First-principles data

Within DFT-r2SCAN, Mo<sub>2</sub>W<sub>2</sub>V in R-3m is found to have a V-site V<sub>zz</sub> of -0.35 ×10²¹ V/m², an EFG asymmetry parameter η at the V site of 0.00, a magnitude of the V quadrupole coupling constant of 0.442 MHz, a highest zero-field quadrupole resonance frequency of the V nuclei of 0.095 MHz, a W-site V<sub>zz</sub> of 2.32 ×10²¹ V/m² and an EFG asymmetry parameter η at the W site of 0.00.